r²SCAN run on ordered Ge₀.₄Si₀.₆ in R3̄m finished: calculated Eg = 0.76 eV
HSE06 run on AgInTe₂ in I4̄2d finished: calculated Eg = 0.98 eV; vs experiment: band gap 0.96 eV (chalcopyrite)
r²SCAN+D4 run on ordered Mg₀.₂₅Zn₀.₇₅Se in P4̄3m finished: calculated Eg = 2.18 eV
HSEsol run on FePt2Ni in P4/mmm, -2.25% uniaxial strain along [001] finished: calculated Eg = 0.00 eV
HSE06+D3(BJ) run on AgHSe in Aem2, under biaxial strain of +3% in the (100) plane, other dimensions fixed (remark: doubtful: it relaxed to a cell whose proportions differ from the given one's by over 8%) finished: calculated Eg = 2.18 eV
HSE06 run on Y₂O₂Te in I4/mmm, with the lattice vectors of La₂O₂Te finished: calculated Eg = 1.54 eV
LDA run on Nb₅Mo₃ in P4/mmm, -2% equibiaxial strain in (100) finished: calculated Eg = 0.00 eV
HSE06 run on zinc blende Si₀.₅Ge₀.₅, sheared by +3% between the [001] and [110] axes finished: calculated Eg = 0.96 eV; vs experiment: Si0.5Ge0.5 (alloy, amorphous): optical gap 1.43 eV (film, hydrogenated a-Si,Ge:H, about 50 at.% Ge, magnetron sputtered, Tauc plot)
vdW-DF-cx run on K₂Na₂OSe in P4mm, under biaxial strain of +1.6% in the (100) plane, other dimensions fixed finished: calculated Eg = 1.72 eV
r²SCAN run on 4H-Ag, uniaxial strain ε = -1.2% along [112̄0] finished: calculated Eg = 0.00 eV; vs experiment: unstrained Ag (Fm-3m): band gap 0 eV (a metal, no gap)
TPSS run on CO2 in P42/mnm finished: calculated Eg = 7.11 eV
LDA (VWN) run on Cd₃Mg₂SeTe₄ in I4̄m2, at p = 4 GPa finished: calculated Eg = 1.06 eV